DFT results

3C-gallium phosphide, Mn at the Ga position, charge 0, spin 2, about C3v symmetry, nucleus: P with 3 Ga at 2.35 to 2.37 Å and 1 Mn at 2.42 Å, 2.42 Å from the atom with the most spin / PBEsol on HSE06 geometries (remark: rough, as it's sensitive to the k-mesh; the isotropic part lacks core polarization; in a test radical the isotropic part was over 25% off the all-electron value) / A_iso(³¹P): -14.1 MHz / anisotropic part of the ³¹P hyperfine tensor, (A∥ − a_iso)/2: -9.71 MHz